Computed values

rMS-RPBEl gives Sr2FeO3H (Immm) a magnetic moment per atom of 0.30 μ_B/atom.